First-principles data

With DFT (LDA), we obtain for a neutral Ta-on-Te antisite defect (site 2 of 3) in monoclinic TaW$_3$S$_5$Te$_3$ (Pm) (supercell size: 24 atoms) a density of states within about 0.4 eV of the Fermi level of 0.177 states/eV per atom.

With hybrid DFT (HSE06), we obtain for monoclinic Lu$_5$Ir$_2$ (C2/c) a density of states within about 0.4 eV of the Fermi level of 0.650 states/eV per atom.

Calculations on an Y substitutional on Sc in trigonal Sc$_3$Pt$_3$CuGe$_2$ (P31m) (1/9 substitution) with hybrid DFT (HSE06) yield a density of states within about 0.4 eV of the Fermi level of 0.368 states/eV per atom.

With TM, we obtain for ScZrZn2 (Fm-3m) a density of states within about 0.4 eV of the Fermi level of 0.808 states/eV per atom.

With DFT (PBEsol), we obtain for monoclinic Sr$_6$Hg$_4$SnGe$_3$ (C2) a density of states within about 0.4 eV of the Fermi level of 0.601 states/eV per atom and an energy of mixing from Sr3Hg2Sn2 and Sr3Hg2Ge2 in the Immm structure of 6.283 meV/atom.

With MS2, we obtain for Sc substituting for Y in Mg2YAu (F-43m) (1 in 8) a density of states within about 0.4 eV of the Fermi level of 0.505 states/eV per atom.

Calculations on tetragonal Ti$_4$NiPt (P4/mmm) with AM05 yield a density of states within about 0.4 eV of the Fermi level of 0.818 states/eV per atom.

With hybrid DFT (HSE06), we obtain for rhombohedral CoGe (R$\bar{3}$m) a density of states within about 0.4 eV of the Fermi level of 0.231 states/eV per atom, a spin polarisation near the Fermi level of 25.63 % and a largest spin moment on one atom of 1.121 μB.

Calculations on an In substitutional on Au (4-fold site) in tetragonal Sr$_2$Au$_3$Al$_4$Sb (P$\bar{4}$m2) (1/12 substitution) with hybrid DFT (HSE06) yield a density of states within about 0.4 eV of the Fermi level of 0.342 states/eV per atom.

Calculations on Sb4Se3 (C2/m) with HSE06+D3(BJ) yield a density of states within about 0.4 eV of the Fermi level of 0.087 states/eV per atom.

With DFT (PBEsol), we obtain for a S substitutional on O in rhombohedral RbYbO$_2$ (R$\bar{3}$m) (1/14 substitution) a density of states within about 0.4 eV of the Fermi level of 2.880 states/eV per atom.

With r2SCAN+SOC, we obtain for F substituting for O in BaRuO3 (P63mc) (5.56% F) (remark: doubtful: the cells may differ in a second way, such as a distortion that only some of them made, so their differences needn't come from the stated change) a density of states within about 0.4 eV of the Fermi level of 0.502 states/eV per atom.